the reactant complex of the gas-phase reaction Si(CH3)3(OCH3) + Si(OH)(NH2)3 → Si(CH3)3(OSi(NH2)3) + CH3OH, singlet; second reactant: a molecular model of a silanol on nitride; surface modeled: silicon nitride
functional: ωB97X-D3(BJ)
interatomic distance R(Si-O) for the bond cleaved during the reaction: 1.67 Å
Mayer bond order of the Si–O bond broken in the reaction: 1.01
interatomic distance R(H-O) for the bond cleaved during the reaction: 0.97 Å
Mayer bond order of the H–O bond broken in the reaction: 0.92
silicon–oxygen distance for the bond that the reaction forms: 3.97 Å
Si–O Mayer BO (bond made in the reaction): 0.00

4H-SiC, interstitial molybdenum (Mo(i)), in the lowest form on its migration path
functional: r²SCAN
remark: a rival form or path lies close; the supercell may bias an open shell's anisotropy; not checked against measurements
lowest principal value of the elastic dipole tensor for q = +1, EF = E_VBM (positive = expansive): 12.1 eV
middle of the three eigenvalues of the elastic dipole P, charge state q = +1, Fermi level pinned at the VBM, P > 0 for expansion: 26.6 eV
elastic dipole tensor, max. principal value (q = +1, EF at VBM, > 0 for expansion): 26.6 eV

the (11-22)[1-100] symmetric tilt grain boundary in AlB2-type TiB2
functional: RPBE
remark: not checked against measurements
grain boundary energy: 2.149 J m-2

F interstitial in amorphous In-Ga-Zn-O (In:Ga:Zn = 10:1:1), mean over sites, Fermi level at the conduction band minimum, against ½F2
functional: r²SCAN
remark: a learned potential made the glass; not checked against measurements
E_form, charge state -1: -2.87 eV

CH3NHC(ads) → CH2NHC(ads) + H(ads) on the Ru(10-11) surface
functional: rev-vdW-DF2
remark: not checked against measurements
ΔE of reaction with adsorbates at infinite separation: -0.04 eV

MoH2Cp2 adsorbed on Mo(321)
functional: r2SCAN+rVV10//rev-vdW-DF2
remark: the same calculation in rev-vdW-DF2 missed its lab check
ΔE_ads (negative for stable adsorption): -5.07 eV
formation energy with Mo(s), CH4(g) and H2(g) as reference states: 8.11 eV

vacant Ga site near the interface of pseudomorphic Al0.5Ga0.5N on GaN(0001), 6.0 Å into the Al0.5Ga0.5N from interface 2, the N face, (000-1), of GaN against Al0.5Ga0.5N, at a site bonded to 4 N
functional: r²SCAN
remark: one site in one model; one charge is only metastable; the defect moves or rebonds away from this site; a broken-symmetry spin state; the same calculation in HSE06 missed its lab check
Fermi level position above the GaN VBM where the stable charge state changes between +2 and +1: -0.82 eV

short-circuited Pt(001)/BaTiO3(001)/Pt(001) capacitor with a tetragonal P4mm film, 17 cation planes thick, ending in BaO, fcc Pt strained to fit the film, abrupt single-domain model, planes counted from the interface that the polarization points away from
functional: r2SCAN+rVV10
remark: not checked against measurements
mean Bader charge per cation in cation plane 1: 1.50 e
mean Bader charge per cation in cation plane 2: 2.27 e
mean Bader charge per cation in cation plane 3: 1.57 e
mean Bader charge per cation in cation plane 4: 2.28 e
mean Bader charge per cation in cation plane 5: 1.56 e
mean Bader charge per cation in cation plane 6: 2.28 e

the aqueous equilibrium [Fe(NO3)(H2O)5]²⁺ ⇌ [Fe(NO3)(OH)(H2O)4]⁺ + H⁺, ligand, in any protonation state: nitrate
functional: ωB97M-V/SMD//B3LYP-D4 with no outer waters and a literature proton hydration energy
remark: this method missed its lab check; the method's mean absolute error on like measurements is 4.1 log units; a structure keeps a stray imaginary mode
pK_a at 25 °C: -5.6
standard reaction Gibbs energy at 25 °C: -32.2 kJ mol⁻¹

an isolated pair of neutral F and Fe atoms, lowest electronic state found, spin-unrestricted
functional: scalar-relativistic ωB97M-V
remark: unlike r2SCAN's
twice the total spin projection (2S_z) at 0.4 Å: 1

formation of TiCl* and HCl* from TiCl2* and H* on the Si-terminated (021) surface of C49-TiSi2 (lattice constants a < c < b)
functional: RPBE//rev-vdW-DF2
remark: only an estimate, as no saddle converged
E_act vs. separately adsorbed reactants: 1.00 eV

Si0.5Ge0.5(100)-(2×1), with one H on each dimer atom, reaction Si-H* + GaMe3 → Si-GaMe2* + CH4 (ligand exchange on a hydrogen-ended surface), 1.22 nm² cell
functional: ωB97M-V//r2SCAN+rVV10 with a CCSD(T) cluster correction
remark: not checked against measurements; one random arrangement of the alloy
activation energy from the adsorbed state: 1.33 eV
transition-state energy relative to the separated reactants: 0.78 eV
ΔE‡_rev (adsorbed products): 1.91 eV
energetic span δE, max(Ej − Ei) with state j after state i, desorption included: 1.33 eV

the reaction Al(CH3CH(CH2)CH3)3* → Al(CH3CH(CH2)CH3)2* + CH3CH(CH2)CH3* on Al-terminated θ-CuAl2(001) precovered with 1.1 acac per nm², 1.83 nm² cell, acac: acetylacetonate
functional: RPBE//rev-vdW-DF2
remark: the barrier may be too high, as the path starts above the reactants' lowest state; the layer rearranges into a higher form than its reference, and a lower one may exist
ETS relative to the gas-phase reactant: 1.08 eV

gaseous CHBr⁻, doublet, anion of: bromomethylene
functional: ωB97X-D3(BJ)
harmonic frequency ω_1 (of 3 modes, lowest first): 419 cm^-1
harmonic frequency ω_2 (of 3 modes, lowest first): 1088 cm^-1
harmonic frequency ω_3 (of 3 modes, lowest first): 2830 cm^-1

the aqueous equilibrium [Ru(H2O)6]²⁺ + C6H5N3 ⇌ [Ru(C6H5N3)(H2O)5]²⁺ + H2O, ligand, in any protonation state: benzotriazole
functional: LC-ωPBE-D3(BJ)/SMD//B3LYP-D4 with no outer waters
remark: the same calculation in ωB97M-V/SMD missed its lab check; the method's mean absolute error on like measurements is 8.8 log units
binding constant expressed as log10 K at 25 °C: 8.4

reaction Al(C2H5)* → Al* + C2H5* on Al-terminated γ-TiAl(110)
functional: r2SCAN+rVV10//rev-vdW-DF2
remark: the same calculation in rev-vdW-DF2 missed its lab check; the slab's lower magnetic state isn't used
barrier height from the adsorbed reactant to the transition state: 1.34 eV

clean (110) facet of W, reaction TiCl4 → TiCl2* + Cl* + Cl* (in which further bonds part too), 1.13 nm² cell, gas at 10 Pa
functional: transition-state theory on optB88-vdW//r2SCAN+rVV10
remark: r2SCAN+rVV10 missed its lab check on sticking probabilities; an upper limit; no saddle was found; other bonds change too
log₁₀ of the net reaction rate per surface site (s⁻¹) at 150 °C, side reactions ignored: 4.3
log₁₀ of the net reaction rate per surface site (s⁻¹) at 250 °C, side reactions ignored: 4.2
log₁₀ of the net reaction rate per surface site (s⁻¹) at 350 °C, side reactions ignored: 4.2
log₁₀ of the net reaction rate per surface site (s⁻¹) at 450 °C, side reactions ignored: 4.2

polar orthorhombic (Pca21) ZrO2 with Lu on 3.12% of the cation sites and Ta on 3.12% of the cation sites, stress-free, one quasi-random Zr30LuTaO64 cell
functional: HSE06 on r2SCAN+rVV10 geometries
remark: not checked against measurements
calculated Eg (counting any defect levels): 5.25 eV

wurtzite Al0.75Sc0.25N with 16.7% In on the cation sublattice, stress-free, one quasi-random Al28Sc12In8N48 cell
functional: r²SCAN
remark: not checked against measurements
lattice constant a: 3.286 Å
unit-cell parameter c: 5.165 Å

dangling bond on a silicon atom with two nitrogen and one oxygen nearest neighbors, in the vicinity of the Si4O5N2/Si(001) interface, 4.1 Å into the amorphous Si4O5N2 from interface 1
functional: r²SCAN
remark: one site in one model; shallow levels aren't counted
stable charge state throughout the Si band gap: 0.00 e

SiH2Cl_ads → SiHCl_ads + H_ads on silicon-terminated tetragonal MoSi2(112)
functional: harmonic transition-state theory on optB88-vdW//rev-vdW-DF2
remark: the same calculation in rev-vdW-DF2 missed its lab check on barriers; no saddle, as the path falls straight to the products
log10(kf/s⁻¹) at 200 °C: 6.6
log10(kf/s⁻¹) at 300 °C: 7.5
log10(kf/s⁻¹) at 400 °C: 8.2
base-10 logarithm of the per-site reverse rate constant in s⁻¹ at 300 °C and unit coverages: 5.7

ligand-exchange equilibrium [VO2(OH)2]⁻ + C2H4O2 ⇌ [VO2(C2H3O2)(OH)]⁻ + H2O in water, ligand, in any protonation state: acetate
functional: ωB97M-V/C-PCM//B3LYP-D4 with no outer waters
remark: not checked against measurements, and ωB97M-V/SMD's mean absolute error on binding constants is 8.1 log units
log K at 25 °C: 0.6

OH-terminated α-quartz SiO2(0001) (geminal silanols, 9.7 OH/nm²), etch step (*O)2SiF2 + H2S(g) → (*O)SiF2(SH) + *OH (H2S breaking the Si-O back bond), 1.44 nm² cell
functional: r2SCAN+rVV10
position of the slab's highest filled level prior to reaction, with the vacuum level set to zero: -8.17 eV
lowest unoccupied level of the slab relative to the vacuum level before reaction: -1.95 eV
difference in outward supercell dipole between the transition state and the starting surface (TS minus surface): 0.20 e Å

bare Ir(111), (dimethylamino)trimethylsilane adsorbed, 1.02 nm² cell
functional: r2SCAN+rVV10
closest N···Ir contact, N of the molecule to Ir of the surface: 2.31 Å
relative lengthening of the molecule's most elongated Si-N bond upon adsorption: 6 %
Bader charge of the adsorbate: 0.18 e

amorphous phase of In-Ga-Zn-O with 3:1:1 cation stoichiometry, Ga atom (bonded to 5 O; to 4 O without the defect; 2.46 Å from the defect) at an O vacancy holding two H (charge +2; as one H on metal and a hydroxyl; the missing O was bonded to 1 In and 3 Zn; nearest metals In at 2.0 Å, Zn at 2.1 Å, Zn at 2.3 Å, Zn at 2.8 Å and Zn at 3.1 Å)
functional: r²SCAN
remark: such values missed their lab check; a learned potential made the glass
⁷¹Ga C_Q: -14.2 MHz
electric field gradient asymmetry parameter: 0.39

alpha-Al2O3 [R-3c, no. 167], vacancy–germanium complex (V(O)–Ge(Al)), charge 0, spin 1/2, about C1 symmetry, nucleus: O with 3 Al at 1.84 to 1.97 Å and 1 Ge at 1.95 Å, 1.95 Å from the atom with the most spin
functional: r2SCAN on HSE06 geometries
remark: the sign means little, as η is near 1
¹⁷O quadrupolar coupling constant CQ: 2.27 MHz

gas-phase dissociation Hdmpd → CH3C(CH)CH3 + CH3CCH2, parent molecule: 2,4-dimethyl-1,3-pentadiene
functional: PBE0-D3(BJ)//ωB97X-D3(BJ)
remark: not checked against measurements
bond dissociation energy D_0: 4.60 eV

wurtzite GaN [P63mc, no. 186], interstitial molybdenum (Mo(i))
functional: HSE
remark: a lower state may be missing; this method missed its lab check on levels
zero-phonon line energy E_ZPL for capture of an electron by the defect with charge +3: 1.68 eV
lattice reorganization energy λ (e⁻ capture, initial q = +3): 0.62 eV
mean energy of the phonons coupled to electron capture by a center of charge +3: 66 meV
lower bound on the electron–phonon coupling strength (Huang–Rhys S) for electron capture at defect charge +3: 9.4
classical ΔEb for nonradiative electron capture at charge +3: 0.45 eV
luminescence peak if a centre of charge +3 captures an electron radiatively: 1.06 eV

a free-standing (100) film of 8 cation layers cut from rock salt (Fm-3m) MgO, at +2% biaxial strain, bare
functional: r2SCAN+rVV10
remark: not checked against measurements
mean cation–anion bond length in cation layer 1 (numbered from the surface, average of the two faces): 2.117 Å
mean cation–anion bond length in cation layer 2 (numbered from the surface, average of the two faces): 2.116 Å
mean cation–anion bond length in cation layer 3 (numbered from the surface, average of the two faces): 2.111 Å
mean cation–anion bond length in cation layer 4 (numbered from the surface, average of the two faces): 2.111 Å

wurtzite Al0.67Sc0.33N with Y on 4.17% of the cation sites, stress-free, one quasi-random Al30Sc16Y2N48 cell, uniform polarization reversal through the layered hexagonal structure
functional: DFT-LDA
remark: not checked against measurements
polarization switching barrier: 51.9 meV per formula unit
energy offset of the reversed-polarization state from the starting state, without dopant migration: 2.1 meV per formula unit

interstitial O2 in low-density a-InGaZnO4 (5.53 g/cm³)
functional: DD-PBE0
remark: a learned potential made the glass; not checked against measurements, and a related check on crystals missed
standard deviation σ of the (0/-2) transition energy level over sites adjoining voids: 0.27 eV
standard deviation σ of the (0/-1) transition energy level over sites adjoining voids: 0.42 eV
standard deviation σ of the (-1/-2) transition energy level over sites adjoining voids: 0.25 eV

self-standing CeO2(100) film of 5 cationic layers derived from the bulk Fm-3m fluorite structure, bare
functional: r2SCAN+rVV10
remark: the same calculation in HSE06 missed its lab check; the k-mesh can miss a band edge
ionisation energy from the bulk band edge (mean of both faces): 7.55 eV